Simulation summary

B2GP-PLYP-D3(BJ)//ωB97X-D3(BJ) run on gas-phase dissociative ionization e⁻ + InMe2I → InMe2⁺ + I + 2 e⁻ (remark: not checked against measurements) finished: thermochemical onset at 0 K = 9.02 eV
PBE0-D3(BJ)//ωB97X-D3(BJ) run on the gas-phase dissociative ionization e⁻ + GaMe(OH2) → Ga(OH2)⁺ + CH3 + 2 e⁻ (remark: not checked against measurements) finished: thermochemical onset at 0 K = 7.76 eV
ωB97M-V//ωB97X-D3(BJ) run on process LuOCl(g) + e⁻ → LuO(g) + Cl⁺(g) + 2e⁻ (remark: not checked against measurements) finished: thermochemical onset at 0 K = 17.54 eV
ωB97M-V//ωB97X-D3(BJ) run on the gas-phase dissociative electron attachment e⁻ + (SiMe2OMe)2O → CH3Si(O)(CH3)OSi(CH3)2OCH3⁻ + CH3, parent molecule: 1,3-dimethoxytetramethyldisiloxane (remark: not checked against measurements) finished: thermochemical onset at 0 K = 0.61 eV
ωB97M-V//ωB97X-D3(BJ) run on the gas-phase dissociative ionization e⁻ + Pt(CO)2(NCMe) → Pt(CO)(NCMe) + CO⁺ + 2 e⁻, NCMe: acetonitrile (remark: not checked against measurements) finished: thermochemical onset at 0 K = 14.83 eV
ωB97M-V//ωB97X-D3(BJ) run on dissociative electron attachment to gas-phase WOCl3 yielding WOCl2⁻ + Cl (remark: not checked against measurements) finished: thermochemical onset at 0 K = 1.72 eV
CCSD(T)//ωB97X-D3(BJ) run on the gas-phase dissociative electron attachment e⁻ + NiHBr → NiBr⁻ + H (remark: not checked against measurements; a ground state's spin is unsure) finished: thermochemical onset at 0 K = 0.97 eV
r2SCAN-D4//ωB97X-D3(BJ) run on gas-phase dissociative electron attachment e⁻ + Ru(CO)(CNMe) → Ru(CO) + CNMe⁻ (as loosely held pieces), CNMe: methyl isocyanide (remark: not checked against measurements; a ground state's spin is unsure) finished: thermochemical onset at 0 K = 2.16 eV
ωB97M-V//ωB97X-D3(BJ) run on gas-phase dissociative electron attachment e⁻ + SnMe(OMe) → Sn(OMe) + CH3⁻ (remark: not checked against measurements) finished: thermochemical onset at 0 K = 2.44 eV
CCSD(T)//ωB97X-D3(BJ) run on Si(CF3)Cl⁺ formation from gas-phase Si(CF3)Cl2 (e⁻ + Si(CF3)Cl2 → Si(CF3)Cl⁺ + Cl + 2e⁻) (remark: not checked against measurements) finished: thermochemical onset at 0 K = 12.78 eV
ωB97M-V//ωB97X-D3(BJ) run on gas-phase dissociative ionization e⁻ + InMe(SiMe3) → InMe⁺ + SiMe3 + 2 e⁻ (remark: not checked against measurements) finished: thermochemical onset at 0 K = 8.54 eV
B2GP-PLYP-D3(BJ)//ωB97X-D3(BJ) run on gas-phase dissociative ionization e⁻ + MoCp2 → MoCp⁺ + Cp + 2 e⁻ (remark: not checked against measurements) finished: thermochemical onset at 0 K = 11.33 eV